formula	symmetry	theory	energy relative to the CuPt-type phase [meV atom⁻¹]
PtPd	I41/amd	EAM (force field)	10.95
intermetallic PtAu	Pmmn, no. 59	EAM (force field)	-39.87